Calculated properties

Within r2SCAN+rVV10, P42/mnm SnO2(100) on R-3c TeO3(10-11) is found to have a separation work of 2.20 J m⁻², a minimum distance across the interface d_min of 1.99 Å and an interface dipole potential of -1.21 eV.

R-3m RbHoS2(10-14) on P-4m2 AlInP2(100) [zincblende (110)] was studied in r2SCAN+rVV10, where its separation work equals 0.788 J m⁻², its minimum distance across the interface d_min equals 2.33 Å and its interface dipole potential equals -1.82 eV.

tetragonal RbAlF4(001) deposited on orthorhombic Ca2Ge(001) was studied in r2SCAN+rVV10, where its separation work equals 0.136 J m⁻², its minimum distance across the interface d_min equals 3.46 Å and its interface dipole potential equals -1.02 eV.

Within r2SCAN+rVV10, TiO2(100) [P42/mnm] deposited on cubic BaS(100) is found to have a separation work of 0.581 J m⁻², a minimum distance across the interface d_min of 2.65 Å and an interface dipole potential of 0.998 eV.

hexagonal Cd(10-11) deposited on cubic CaO(100) was studied in r2SCAN+rVV10 (remark: this method failed a lab check: work of separation), where its separation work equals 0.736 J m⁻².

Within r2SCAN+rVV10, α-W(110) deposited on orthorhombic Pd3B(001) is found to have a separation work of 4.37 J m⁻², a minimum distance across the interface d_min of 2.17 Å and a contact potential difference Φ(W) − Φ(Pd3B) of 0.0205 eV.

Within r2SCAN+rVV10, rhombohedral GeTe(11-20) deposited on cubic CaF2(111) is found to have a separation work of 0.235 J m⁻², a minimum distance across the interface d_min of 2.07 Å and an interface dipole potential of 0.617 eV.

Within r2SCAN+rVV10, TiO2(101) [I41/amd] deposited on orthorhombic SrCO3(001) is found to have a separation work of 0.787 J m⁻², a minimum distance across the interface d_min of 2.06 Å and an interface dipole potential of 2.10 eV.

Within r2SCAN+rVV10, Fm-3m LiCl(100) on P42/mnm GeO2(100) is found to have a separation work of 0.198 J m⁻², a minimum distance across the interface d_min of 2.39 Å and an interface dipole potential of 0.143 eV.

Within r2SCAN+rVV10, Tl(0001) on Ca-ended CaZrO3(010) (orthorhombic perovskite structure) (remark: this method failed a lab check: a work of adhesion's change between two substrates) is found to have an ideal work of separation (W_sep) of 0.580 J m⁻², a work of adhesion (capped at twice the metal surface energy) of 0.579 J m⁻² and a Young's contact angle of 76.5 degrees.

Within r2SCAN+rVV10, F-43m GaSb(110) on Fm-3m PbSe(110) is found to have a separation work of 0.919 J m⁻², a minimum distance across the interface d_min of 2.50 Å and an interface dipole potential of 0.501 eV.

orthorhombic Ca2SiO4(100) deposited on rhombohedral TlErS2(0001) was studied in r2SCAN+rVV10, where its separation work equals 0.518 J m⁻², its minimum distance across the interface d_min equals 2.57 Å and its interface dipole potential equals -0.856 eV.

P42/mnm CrO2(101) on P-3m1 Ti2O(01-11) was studied in r2SCAN+rVV10, where its separation work equals 4.28 J m⁻², its minimum distance across the interface d_min equals 1.77 Å and its contact potential difference Φ(CrO2) − Φ(Ti2O) equals 2.38 eV.

Fm-3m SrF2(110) on P-43m Cu3TaSe4(110) was studied in r2SCAN+rVV10, where its separation work equals 0.547 J m⁻², its minimum distance across the interface d_min equals 1.95 Å and its interface dipole potential equals -1.01 eV.

Within r2SCAN+rVV10, rhombohedral RbLuO2(0001) deposited on rhombohedral RbTmS2(0001), lattice match 2 is found to have a separation work of 1.08 J m⁻², a minimum distance across the interface d_min of 2.65 Å and an interface dipole potential of -0.217 eV.

Within r2SCAN+rVV10, P4/mmm TiAlN2(110) [rock salt (100)] on Fm-3m Co(111), fit 2 is found to have a separation work of 2.43 J m⁻², a minimum distance across the interface d_min of 2.02 Å and a contact potential difference Φ(TiAlN2) − Φ(Co) of -2.64 eV.